{"formula": "V_O carrying 2 extra H atoms near the SiO2 interface with the polar faces of GaN", "case": "interface 1, GaN (0001) (Ga face)/amorphous SiO2, d = 0.7 Å into the SiO2", "xc": "HSE06 hybrid DFT", "remark": "one site in one model; one charge is only metastable; the passivant doesn't stay bonded at the defect; this method missed its lab check", "trap energy ET − EV for the +3/+2 transition, with respect to the GaN valence band [eV]": -0.80}
{"formula": "the reaction Ti(N(CH3)2)3(Cp)* → Ti(N(CH3)2)3* + (Cp)* on Si/Ti-terminated C54-TiSi2(131) (axes a < b < c)", "xc": "RPBE//rev-vdW-DF2", "remark": "an adsorbate's ring lies on the surface, and has nearly left its metal; the reactant is unbound in this method, so this means little", "ETS − EIS, with the adsorbed reactant as initial state [eV]": 0.13}
{"formula": "amorphous Ga-Zn-O with Ga:Zn = 1:5", "case": "Zn atom (neighbours O at 1.95, 1.98, 1.99 and 2.09 Å; nearest metal Zn at 2.81 Å; 2.42 Å from the defect) at interstitial H (charge +1; as a hydroxyl; nearest metals Zn at 2.4 Å, Zn at 2.5 Å, Zn at 2.5 Å, Zn at 2.6 Å and Zn at 2.6 Å)", "xc": "HSE06 ΔSCF on r2SCAN geometries", "remark": "not checked against measurements; a learned potential made the glass; without the cell's charged background, about 0.2 eV higher per unit of positive charge", "Zn 2p core-level shift (CLS) from the mean Zn binding energy in the pristine film [eV]": 0.46}
{"formula": "beta-silicon nitride", "sg": "P63/m", "case": "defect pair of carbon replacing silicon and a vacancy on the nitrogen sublattice, on N bonded to 3 Si at 1.73 Å on average, magnetization 0 μB per cell at charge +3 and 1 μB per cell at charge +2", "xc": "DD-r2SCAN", "remark": "one charge is never the lowest (negative U); such values missed their lab check", "Eem^vert (e⁻ capture, initial q = +3) [eV]": 3.25, "vertical valence-band-to-defect transition energy, initial charge +3 [eV]": 3.70}
{"formula": "monoclinic hafnium dioxide", "case": "defect pair of lutetium replacing hafnium and tungsten replacing hafnium, charge -1, spin 1, about C1 symmetry, nucleus: Hf with 7 O at 2.04 to 2.24 Å, 3.4 Å from the atom with the most spin", "xc": "DD-PBE0 on HSE06 geometries", "∫(ρ↑ − ρ↓) dV over the atom's Voronoi cell [electrons]": 0.004}
{"formula": "orthorhombic (oIII, Pca2_1) Hf0.5Zr0.5O2 with 1.56% of its oxygen sites left vacant without charge compensation", "case": "biaxially strained (0%) (001) film, single Hf16Zr16O63 SQS, coherent polarization reversal through the tetragonal structure", "xc": "DFT (PBEsol)", "remark": "not checked against measurements", "energy offset of the reversed-polarization state from the starting state, without dopant migration [meV per formula unit]": -0.3, "Ps along c (ΔP/2) [μC/cm²]": 55.4}
{"formula": "wurtzite AlN", "sg": "P63mc", "case": "O on N's site next to O on N's site, charge -2, C1 symmetry", "xc": "HSE06 at r2SCAN's lattice", "shortest O–Al bond length at the defect [Å]": 1.722, "average distance to 2 neighbouring Al atoms from the defect O whose closest Al is further away [Å]": 1.767}
{"formula": "amorphous Ga-Zn-O with Ga:Zn = 1:1", "case": "Zn atom (bonded to 4 O; 2.82 Å from the defect) at interstitial H (charge -1; as H on metal; nearest metals Zn at 1.7 Å, Zn at 1.7 Å, Zn at 2.8 Å, Zn at 3.1 Å and Ga at 3.2 Å)", "xc": "LAK on r2SCAN geometries", "remark": "such values missed their lab check; a learned potential made the glass; usually not the lowest form at this charge", "⁶⁷Zn quadrupole coupling constant (C_Q) [MHz]": -21.4}